Within rev-vdW-DF2//r2SCAN+rVV10, CO/m-ZrO₂(-111), hydroxylated (terminal OH: 2.3 nm⁻², bridging OH: 2.3 nm⁻², H₂O: 2.3 nm⁻²) (coverage 0.75 × 10¹⁴ cm⁻², molecular state) (remark: not checked against measurements) is found to have an adsorption energy (negative if bound) of -0.41 eV.

the gas-phase ligand exchange SiHCl2CH3 + Al(CH3)3 → SiHCl(CH3)2 + Al(CH3)2Cl was studied in ωB97X-D3(BJ), where its Δ_rS(298 K, 1 bar) equals 1.7 J/(mol K) and its zero-point energy difference (products minus reactants) equals 4.2 kJ mol⁻¹.

A sulfur atom occupying a silicon lattice site (S_Si) in zinc-blende Si₀.₅Ge₀.₅ (space group F-43m) (ordered alloy, 0 charge state, T_d symmetry) was studied in r2SCAN (remark: the cell may be too small; may depend on the cell's size and k-points), where its mean S–Ge distance (defect S to 4 Ge neighbours) equals 2.524 Å and its net spin magnetic moment equals 0 μB.

An In atom (bonded to 6 O at 2.07 to 2.40 Å) in amorphous In-Ga-Zn oxide (In:Ga:Zn = 2:3:1) (defect-free, quenched sample 3) was studied in r2SCAN with semicore states (remark: such values missed their lab check, which had only other elements; a learned potential made the glass), where its indium-115 quadrupolar coupling C_Q equals -265 MHz.

the transition state for O penetration into the Si-terminated ZrSi₂(021) surface (axes c < a < b, 1.6 O atoms/nm², between its most stable site on the surface and that up to 2.58 Å deep) was studied in rev-vdW-DF2, where its wavenumber ν̃ of the lower of two localised O modes across the path in a static lattice equals 267 cm⁻¹ and its O local vibrational mode (LVM) frequency, higher of two normal to the migration path, host frozen equals 665 cm⁻¹.

An O atom (bonded to 2 Ga and 1 Zn; 2.98 Å from the defect) at an O vacancy with one H 4.0 Å away (charge -1; as H on metal; the missing O was bonded to 1 Ga and 2 Zn; the metals nearest to the vacant site are Zn at 1.4 Å, Zn at 1.7 Å, Ga at 2.1 Å, Ga at 3.1 Å and Zn at 3.2 Å) in amorphous gallium zinc oxide with an atomic Ga:Zn ratio of 1:2 was studied in r2SCAN (remark: such values missed their lab check; a learned potential made the glass; metals trap two of the electrons, and in HSE06 such forms are almost never as stable as charge +1), where its ¹⁷O QCC (C_Q) equals 4.88 MHz and its EFG asymmetry parameter η equals 0.51.

Within PBEsol ΔSCF on HSE06 geometries, a Zn atom (bonded to 1 N at 1.90 Å and 3 O at 1.96 to 2.18 Å; bonded to the added N; 0.1 Å into the amorphous Al2O3 from the interface) at an O vacancy with 2 N in place of 2 O beside it (charge 0; 0.7 Å into the amorphous Al2O3 from the interface) in a stack of bilayer of a-Al₂O₃ on top of a-InGaZn₄O₇ (remark: atoms' shifts narrowly missed their lab check; one small model of the interface; includes a wider rearrangement of the stack; atoms move off their sites; includes this model's interface dipole) is found to have a Zn 2p chemical shift from the average binding energy in the bulk-like region of the amorphous InGaZn₄O₇ in the absence of the defect of 0.44 eV, an initial-state term of the Zn 2p XPS chemical shift, measured from the mean peak position within the amorphous InGaZn₄O₇ layer of the model without the defect of 0.57 eV and a screening contribution to the Zn 2p binding-energy shift with respect to the average inside the a-InGaZn₄O₇ without the defect of -0.13 eV.

A surface Hf atom (bonded to 6 O, and to O of the adsorbate; 1.6 Å below the adsorbate-free surface's top heavy atom) beside the adsorbed product of the step O-Zr(C5H5)(NMe2)2* + H2O → O-Zr(C5H5)(NMe2)(OH)* + HNMe2 (earlier: ZrCp(NMe2)3 binds at O-H and loses NMe2 as HNMe2) on hydroxylated m-HfO₂(-111) with terminal and bridging OH coverages of 2.3 and 2.3 nm⁻² (surface concentration Γ = 0.76 nm⁻²) was studied in HSE06 ΔSCF on r2SCAN+rVV10 geometries (remark: its lab check passed, but had no case like this; the product may have lower forms; less sure for a transition metal in a compound), where its Hf 4f7/2 chemical shift referenced to the substrate's own Hf 4f7/2 line equals 0.17 eV.

interstitially incorporated In in amorphous Ta₃N₅ (+1 charge state, Fermi level at the middle of the gap, averaged over supercells using the most stable site in each) was studied in PBEsol on r2SCAN geometries (remark: not checked against measurements; a learned potential made the glass; charge or spin leaves the guest in some cells), where its solution energy with bulk indium as the reference state equals -0.62 eV and its dissolution energy with respect to a free In atom equals -3.35 eV.

a Ge dangling bond (backed by three Si) near the interface of SiO2 on relaxed Si0.75Ge0.25(001) (0.5 Å into the Si0.75Ge0.25 from interface 2, total charge 0, reaction: Ge• + HF → Ge-F + H) was studied in r2SCAN (remark: one path at one site in one model; the released atom ends up bonded, not free; not checked against measurements), where its forward reaction barrier equals 1.26 eV.

amorphous Ru₇₀Ta₃₀ with one Ru atom replaced by Re (site-averaged) was studied in r2SCAN (remark: not checked against measurements; a learned potential made the glass; sites were chosen for an easy hop of the host's atom), where its binding energy of the solute–V_Ru pair at neighbouring sites (positive = bound) equals 0.01 eV and its activation barrier for a jump into an adjacent vacant Ru site equals 0.53 eV.

N on O's site near the interface of SiO2 on the polar faces of Al0.25Ga0.75N (2.5 Å into the amorphous SiO2 from interface 2, the N face, (000-1), of Al0.25Ga0.75N against SiO2, at a site bonded to 2 Si) was studied in HSE06 (remark: one site in one model; includes a wider rearrangement of the stack; not converged with the cell's size; this method missed its lab check; includes rebonding), where its vertical charge transition level above the Al₀.₂₅Ga₀.₇₅N VBM (charge +3 → +2) equals 2.57 eV, its reorganisation energy released in charge state +2 after vertical charge transition from +3 equals 2.12 eV and its mass-weighted atomic displacement on charge capture or emission, ΔQ (+3/+2) equals 15.6 amu^½ Å.

An O atom (bonded to 4 Zn; 3.48 Å from the defect) at an O vacancy holding one H (charge +1; as H on metal; the missing O was bonded to 2 Ga and 1 Zn; nearest metals Ga at 1.9 Å, Ga at 2.0 Å, Zn at 2.6 Å, Zn at 3.0 Å and Zn at 3.4 Å) in amorphous gallium zinc oxide with an atomic Ga:Zn ratio of 1:5 was studied in r2SCAN (remark: not checked against measurements; a learned potential made the glass; without the cell's charged background, about 0.2 eV higher per unit of positive charge; with the core hole its sign may differ), where its O 1s BE shift (initial state only) vs. mean O BE of the defect-free film equals 0.48 eV and its change in the atom's initial-state O 1s binding energy on introducing the defect equals 0.10 eV.

Au on W's site in amorphous W50Si20N30 (mean over sites) was studied in PBEsol on r2SCAN geometries (remark: not checked against measurements; a learned potential made the glass), where its ΔE_sub, reference: bulk Au, bulk W equals 1.79 eV.

Within B3LYP-D4/C-PCM, the aqueous cleavage of the Si-C bond of Si(OH)F2-CH3 (a cluster model of a low-k organosilicate) by NH2O⁻ (3 further explicit waters, etchant at 1 mol/L, associative path) (remark: this method missed its lab check) is found to have a free-energy increase ΔG at 25 °C between the two states identified by ωB97M-V as setting the barrier of 139.5 kJ mol⁻¹.

an orthorhombic (Pca2_1) Hf₀.₅Zr₀.₅O₂(111) ferroelectric capacitor with Ru(0001) electrodes at zero bias (6-cation-layer film, cation-ordered, strained hcp Ru electrodes matching the film, abrupt single domain, cubic fluorite taken as zero polarization, Ta in place of Ru in the top electrode's first plane, the top interface at the tail of P) was studied in r2SCAN+rVV10 (remark: not checked against measurements; an electrode reconstructed), where its shift in the top-interface electron SBH from the unmodified interface's equals -0.55 eV.